According to r2SCAN+D4, O1 Ra4 S3 (space group C2/m) has an energy of mixing from RaO and RaS in the P63/mmc structure of 87.31 meV/atom.